* hexagonal TiTa2N3 (P-62m, no. 189): DFT (PBEsol) shear modulus 218 GPa, Young's modulus 534 GPa